Calculated properties

crystal; theory; remark; density ρ [g cm⁻³]; modulus of elasticity in tension [GPa]; mean coordination of the cations; mean bond length ⟨d⟩ [angstrom]; E_form [eV per atom]
amorphous Bi52Ta48 oxide; r2SCAN+rVV10; a learned potential made the glass; 8.317; 63.602; 5.706; 2.150; -2.316